DFT results

Ba2LuAgO3Te in P4/nmm was studied in SCAN, where its magnetic moment equals 0.00 μB/atom.

Co3Ni in Pm-3m was studied in DFT-r2SCAN, where its magnetic moment equals 1.57 μB/atom.

Mn7Si2B6 in Cmmm was studied in DFT-r2SCAN (remark: the magnetic order is undecided), where its magnetic moment equals 0.71 μB/atom.

Within DFT-r2SCAN, tin dioxide (SnO2) in Pnma is found to have a magnetic moment of 0.00 μB/atom.

Within DFT-r2SCAN, LuPd7 in Fm-3m is found to have a magnetic moment of 0.00 μB/atom.

Within DFT-HSE06, Bi2SnTeO8 in P-1 is found to have a magnetic moment of 0.00 μB/atom.

Ta7V7MoPoO40 in Cm was studied in r²SCANh, where its magnetic moment equals 0.00 μB/atom.

Within DFT-r2SCAN, Ni3BeAlSi in P3m1 is found to have a magnetic moment of 0.00 μB/atom.